Calculated properties

Formula	Symmetry	System	Theory	Result
Ca2CuInO3S	P4/nmm	-	MACE-MPA-0 (machine-learned potential)	lowest optical phonon at the zone centre (negative if imaginary) -150.4 cm⁻¹
NaScSn2O6	R3	-	SevenNet-l3i5+D3(BJ) (machine-learned potential)	volume 12 Å³/atom
Zn7CuO8	P4/mmm	(110)-plane biaxial strain: +2%, cell clamped out of plane	DFT (r2SCAN)	magnetic moment 0.1 μB/atom
Li4ZrS4	I-42m	-	hybrid DFT (HSE06)	computed band gap 3.9 eV
Pt5CuP	P4/mmm	+1.5% biaxial strain in the (001) plane, other dimensions held	vdW-DF-C09	density of states within about 0.2 eV of the Fermi level 0.810 states/eV per atom; energy relative to the unstrained cell 10.80 meV/atom; mean in-plane stress, positive in tension 7.138 GPa
Zr4C3	R-3m	-	DFT (PBEsol)	bulk modulus 164 GPa
AgCuNiO2	Pnma	-	DFT (r2SCAN)	magnetic moment 0.4 μB/atom
SrRuFeO6	P-31c	-	hybrid DFT (HSE06)	volume 13 Å³/atom